{"formula": "W2Co3Cu", "sg": "R-3m", "xc": "HSE06", "computed energy gap [eV]": 0.00}
{"formula": "plutonium(III) oxyfluoride", "sg": "P4/nmm", "xc": "PET-OMat-S (machine-learned potential)", "lowest zone-centre optic mode frequency (negative when imaginary) [cm-1]": 93.00}
{"formula": "HfTa", "sg": "Pm-3m", "case": "(001)-plane biaxial strain: -2.25%, cell clamped out of plane", "xc": "PBEsol", "computed energy gap [eV]": 0.00}
{"formula": "germanium(IV) fluoride", "sg": "Fdd2", "xc": "HSE06+D3(BJ)", "computed minimum direct band gap [eV]": 7.924}
{"formula": "Na4ZnP2", "sg": "R-3m", "xc": "HSE06", "volume [Å³ per atom]": 25.1}
{"formula": "Ca2PtRhSi2", "sg": "P21/m", "case": "+0.75% isotropic strain within the (001) plane", "xc": "PBEsol", "volume [Å³ per atom]": 19.5}
{"formula": "Cd3SnO", "sg": "Pm-3m", "xc": "PBEsol", "mean density of states in a window of roughly ±0.2 eV centred on E_F [states/eV per atom]": 0.398, "elastic stiffness coefficient c11 [GPa]": 85.43, "elastic stiffness coefficient c12 [GPa]": 68.58, "elastic stiffness coefficient c44 [GPa]": -6.16}
{"formula": "Ge2N2O", "sg": "Cmc21", "case": "+2% [010] uniaxial strain", "xc": "PBEsol", "strain-induced change in total energy [meV per atom]": 2.257, "stress along the uniaxial loading direction (positive for tension) [GPa]": 2.878}
{"formula": "Mn3Pt", "sg": "Pm-3m", "case": "UUD spin structure", "xc": "r2SCAN+SOC", "net spin moment [μB per atom]": 0.71}
{"formula": "As9Se4S2", "sg": "P-1", "xc": "r2SCAN+rVV10", "remark": "doubtful: it includes the strain energy of another functional's geometry", "ΔE_f [eV atom⁻¹]": -0.04}
{"formula": "BaMnOsO6", "sg": "P312", "case": "-3% isotropic strain within the (0001) plane", "xc": "SevenNet-0 (machine-learned potential)", "volume [Å³ per atom]": 14.8}
{"formula": "Fe4Pt5Ni", "sg": "P4/mmm", "case": "6 GPa", "xc": "r2SCAN", "volume [Å³ per atom]": 13.4}